[HSE06@PBE] Zn3O2S in Imm2: theoretical bandgap energy = 1.59 eV